Computed values

## layer of SiO<sub>2</sub> on top of Si<sub>3</sub>N<sub>4</sub>, added P atom (bonded to 3 N at 1.70 to 1.76 Å; 2.1 Å into the amorphous Si3N4 from the interface) at a Si dangling bond (backed by three N) with P in place of the Si (charge 0; 2.1 Å into the amorphous Si3N4 from the interface) in a stack
PBEsol ΔSCF on HSE06 geometries results
remark: atoms' shifts narrowly missed their lab check; one small model of the interface
P 2p3/2 BE vs. amorphous Si<sub>3</sub>N<sub>4</sub> VBM (calibrated to one measured line): 130.85 eV

## bare InP(110), surface P atom (bonded to 3 In, and to Mo of the adsorbate; 0.3 Å below the adsorbate-free surface's top heavy atom) beside intact adsorbed MoO2Cl2, coverage 0.68 per nm²
PBEsol ΔSCF on r²SCAN+rVV10 geometries results
remark: its lab check passed, but had no case like this
binding energy E<sub>b</sub> of the phosphorus 2p3/2 level with respect to the vacuum level of the surface without adsorbates (calibrated to one measured line): 133.89 eV
P 2p3/2 CLS relative to the substrate component: 0.38 eV

## SiO2 on Si(001), added P atom (bonded to 3 Si at 2.29 to 2.31 Å; 0.6 Å into the Si from the interface) at a Si dangling bond (backed by three Si, a model of the Pb1 centre) with P in place of the Si (charge 0; 0.6 Å into the Si from the interface) in a stack
PBEsol ΔSCF on HSE06 geometries results
remark: atoms' shifts narrowly missed their lab check; one small model of the interface
P 2p3/2 BE (vs. Si VBM, calibrated to one measured peak): 128.89 eV

## surface-hydroxylated m-HfO<sub>2</sub>(-111) (2.3 OH_t and 2.3 OH_br per nm²), P atom (in Cl2P; bonded to 2 Cl, and to O of the surface) of reacted PCl3 (split into Cl2P (on Hf and O) and Cl (on Hf)), coverage 0.76 per nm²
PBEsol ΔSCF on r²SCAN+rVV10 geometries results
remark: its lab check passed, but had no case like this; other products may be lower
binding energy E<sub>b</sub> of the phosphorus 2p3/2 level with respect to the vacuum level of the surface without adsorbates (calibrated to one measured line): 137.68 eV

## bare Cu(111), P atom (bonded to 3 F, and to Cu of the surface) of intact adsorbed PF3, coverage 1.14 per nm²
r²SCAN ΔSCF on r²SCAN+rVV10 geometries results
remark: its lab check passed, but had no case like this
P 2p3/2 binding energy (referenced to the Fermi level, calibrated to one measured line): 134.00 eV